Computed values

Crystal  Space group  Case  Theory  Mean distance from Li to 4 As neighbours (for the defect's Li, 64-site cell, one k-point) [Å]  Net spin moment [μB]
zinc-blende GaAs  F-43m  interstitial Li, charge +1, Td symmetry  DFT-r2SCAN  2.500  0